| crystal | space group | system | method | remark | result |
|---|---|---|---|---|---|
| Mo$_{6}$PtGa | Pm$\bar{3}$ | neutral gallium vacancy defect (Vac$_{\mathrm{Ga}}$), vs. pure elements, 32 atoms/cell | SevenNet-0 (machine-learned potential) | - | formation energy 2.9 eV |
| V5Ni | Cmmm | (010) surface, 12.0 Å film | GGA-PBEsol | - | density of states within about 0.2 eV of the Fermi level 1.555 states/eV per atom |
| YHOSe(1 1 0) | P2$_{1}$/m | 12.5 Å thick | DFT-LDA | - | electron affinity 2.3 eV |
| ZrSHBr | R3m | - | DFT-LDA | doubtful: it includes the strain energy of another functional's geometry | formation energy -1.5 eV per atom |
| Mo$_{2}$Ga$_{2}$C | P6$_{3}$/mmc | gallium-site lithium (Li$_{\mathrm{Ga}}$), substituted fraction x = 1/16 | GGA-PBEsol | - | density of states within about 0.4 eV of the Fermi level 0.466 states/eV per atom |
| WMoVSe6 | Cm | - | DFT-LDA | doubtful: it includes the strain energy of another functional's geometry | formation energy -0.6 eV per atom |
| TiSiO$_{4}$ | P$\bar{4}$2$_{1}$m | neutral oxygen self-interstitial (O$_{\mathrm{i}}$), vs. pure elements, 48 atoms/cell | DFT-LDA | doubtful: it includes the strain energy of another functional's geometry | formation energy 1.5 eV |
| TaNb$_{2}$AlB$_{8}$ | P6/mmm | boron-site carbon (C$_{\mathrm{B}}$) (site 2 of 2), substituted fraction x = 1/32 | vdW-DF-cx | - | density of states within about 0.4 eV of the Fermi level 0.263 states/eV per atom |
| ordered In$_{0.2}$Al$_{0.8}$As$_{0.6}$Sb$_{0.4}$ | Cm | - | HSE | - | theoretical widest gap near the Fermi level 1.720 eV; theoretical gap between filled and empty levels 1.720 eV |
| La$_{2}$OSe$_{2}$ | Ibam | - | r2SCANh | - | theoretical widest gap near the Fermi level 1.565 eV; theoretical gap between filled and empty levels 1.565 eV |
| RbSnInCl$_{6}$(11$\bar{2}$0) | P312 | 7.0 Å thick | optB88-vdW | - | electron affinity 3.5 eV |
| LaGa$_{2}$Al$_{4}$(1 0 0) | Cmmm | 6.3 Å thick | r2SCAN+SOC | - | work function 4.0 eV |
| LaTaO$_{4}$ | C2/c | - | GGA-PBEsol | - | shear modulus (Hill average) 63.91 GPa; Young's modulus (Hill average) 167.1 GPa; Poisson's ratio (Hill average) 0.307; longitudinal speed of sound in a polycrystal 5.406 km/s; transverse speed of sound in a polycrystal 2.853 km/s; elastic Debye temperature 398.5 K |
| Pd$_{2}$Ni$_{2}$Zn$_{3}$(10$\bar{1}$1) | R$\bar{3}$m | 3.5 Å thick | HSE | - | theoretical band gap 0.0 eV |
| Ge$_{6}$SSe$_{2}$Te$_{3}$ | P1 | - | Hartree-Fock | - | theoretical widest gap near the Fermi level 4.497 eV; theoretical gap between filled and empty levels 4.497 eV |
| CoAg$_{3}$Al$_{3}$ | R3m | neutral aluminum vacancy defect (Vac$_{\mathrm{Al}}$) (site 3 of 3), periodic cell with 28 atoms | r²SCAN | - | density of states within about 0.4 eV of the Fermi level 0.368 states/eV per atom; spin polarisation near the Fermi level -13.50 %; net spin moment of the cell 6.814 μB; largest spin moment on one atom 1.755 μB |